DFT results

palladium iridium telluride Pd₂IrTe₄ (space group #12); r2SCAN meta-GGA; iridium electric field gradient (V_zz) -3.39 ×10²¹ V/m²; Ir quadrupolar asymmetry parameter η_Q 0.61
PdIrVO6 (space group P-31c); r2SCAN meta-GGA; iridium electric field gradient (V_zz) -5.44 ×10²¹ V/m²; Ir quadrupolar asymmetry parameter η_Q 0.00; Ir NQCC (absolute value) 107 MHz; highest NQR transition frequency for Ir 53.7 MHz
Mg-Ir compound Mg₁₃Ir₃ (space group #167); r2SCAN meta-GGA; iridium electric field gradient (V_zz) -2.91 ×10²¹ V/m²; Ir quadrupolar asymmetry parameter η_Q 0.35; Ir NQCC (absolute value) 57.4 MHz; highest NQR transition frequency for Ir 29.3 MHz
C₁₂H₁₀Cl₂HgN₂ (space group #2); r²SCAN+rVV10; mercury electric field gradient (V_zz) -19.2 ×10²¹ V/m²; Hg quadrupolar asymmetry parameter η_Q 0.15; Hg NQCC (absolute value) 180 MHz; highest NQR transition frequency for Hg 90.1 MHz
Sr-Mg-Ir-Ga compound SrMgIr₂Ga₂ (space group #164); r2SCAN meta-GGA; iridium electric field gradient (V_zz) -1.32 ×10²¹ V/m²; Ir quadrupolar asymmetry parameter η_Q 0.00; Ir NQCC (absolute value) 26.0 MHz; highest NQR transition frequency for Ir 13.0 MHz
Ti-Co-Pt compound Ti₃Co₂Pt (space group #123); r2SCAN meta-GGA; platinum electric field gradient (V_zz) -18.6 ×10²¹ V/m²; Pt quadrupolar asymmetry parameter η_Q 0.00
barium iridium nitride Ba₂IrN₂ (space group #139); r2SCAN meta-GGA; iridium electric field gradient (V_zz) -75.8 ×10²¹ V/m²; Ir quadrupolar asymmetry parameter η_Q 0.00
Sr-Au-Zn compound Sr₃AuZn (space group #59); r2SCAN meta-GGA; gold electric field gradient (V_zz) 14.3 ×10²¹ V/m²; Au quadrupolar asymmetry parameter η_Q 0.57; Au NQCC (absolute value) 189 MHz; highest NQR transition frequency for Au 99.4 MHz